Q: What does HSE06 give for Rb2Bi2US6 [C2/m]?
A: The calculated minimum vertical gap between the valence and conduction bands is 2.69 eV.

Task: estimate the r2SCAN result for V2RuB2 [Cmmm].
Answer: mean net atomic charge of V from Bader analysis 1.26 e, mean net atomic charge of Ru from Bader analysis -0.74 e and mean net atomic charge of B from Bader analysis -0.89 e